First-principles data

compound  symmetry  case  functional  remark  result
monoclinic strontium cobalt tungstate  No. 14  (001) face, terminated by 2 O over CoW, from the bulk band edges  r2SCAN+U  -  electron affinity 3.23 eV
TiO2  -  Ag migration by the interstitial mechanism, rutile, charge +1  RPA+ on r2SCAN's orbitals  this method missed its lab check  migration barrier along [0 0 1] 0.41 eV
hexagonal YBr₂F  No. 194  -  HSE06  -  calculated monolayer energy gap 5.18 eV
magnesium metasilicate orthopyroxene  -  O-site vacancy (V_{O}), Wyckoff site 8c, atomic coordinates 0.17, 0.2, 0.72  r2SCAN with HSE06 band edges  further charges may be stable  (+2/0) level relative to the valence band maximum 3.30 eV; (+2/0) level's depth below the conduction band minimum 3.46 eV
Cu₂Zn₀.₁₂₅Mg₀.₈₇₅SiS₄  No. 31  random solid solution  HSE06  -  Ec(k ≈ (0, 0, 0.4)) − E_VBM 3.24 eV; Ec(k ≈ (0, 0, 0.22)) − E_VBM 3.37 eV; gap from the valence-band maximum to the conduction-band edge at zone-boundary k = (0, 0.5, 0) 3.40 eV
hexagonal AlPdY  No. 189  (0001) face, terminated by Y₃Pd over Pd₂Al₃ and, on the other side, terminated by Pd₂Al₃ over Y₃Pd  r2SCAN  -  average surface energy 1.59 J/m^2; mean direction-averaged surface stress (tensile positive) 0.6 N/m
dolomite calcium magnesium carbonate  No. 148  (011̄2) face, terminated by C over O, from the bulk band edges  HSE06  -  IP 8.82 eV
rhombohedral Al₂Li₃  No. 166  (011̄2) face, terminated by a half layer of Li over Li and Al  r2SCAN  -  outward relaxation of surface Li atoms relative to the slab center -0.24 Å
orthorhombic MoWS₄  No. 38  N-on-S substitution (N_{S}), 4e Wyckoff site, (x, y, z) = (0.5, 0.12, 0.83)  r2SCAN+rVV10 with HSE06 band edges  -  unpaired-electron count n_unp at a net charge of 0 1; unpaired-electron count n_unp at a net charge of -1 0.00
La4N2S3  Pnnm  (100) surface, ending in half a plane of S over N, from the bulk band edges  r2SCAN  -  IP 4.68 eV
orthorhombic YSI  No. 59  -  r2SCAN+rVV10  -  monolayer thickness t (top to bottom atomic plane) 6.68 Å; centre-to-centre layer separation in the crystal 9.16 Å; minimum interlayer atom–atom distance 4.22 Å
monoclinic CdMg₅O₆  No. 12  (131) face, terminated by O over Mg₅CdO₄  r2SCAN  -  surface energy σ 0.96 J/m^2
Sr3Al2P4  C2/c  interstitial Al  DD-RSH-CAM  -  (0/−1) level relative to the valence band maximum 2.00 eV; (0/−1) level's depth below the conduction band minimum 0.18 eV
ilmenite-type zinc metagermanate  No. 148  Al-on-Ge substitution (Al_{Ge})  HSE06  further charges may be stable  (0/−1) level relative to the valence band maximum 0.67 eV; (0/−1) level's depth below the conduction band minimum 3.75 eV
monoclinic NiSb₂F₈  No. 15  (001) face, terminated by F over F, from the bulk band edges  HSE06  -  IP 8.64 eV
4H-BaRuO3  P63/mmc  (10-10) surface, ending in 2 O over BaRu2 and, on the other side, ending in Ba2O2 over 2 O  r2SCAN  -  average surface energy 1.08 J/m^2; mean direction-averaged surface stress (tensile positive) 0.1 N/m